{"formula": "monoclinic YMoN3", "sg": "P21/m", "xc": "r2SCAN + spin-orbit coupling", "undoped Seebeck coefficient at 900 K [uV/K]": 49}
{"formula": "NiAs-type RhBi", "xc": "PBEsol + spin-orbit coupling", "phonon energy ħω below which 50% of the resistivity ρ(77 K) arises [meV]": 6.7}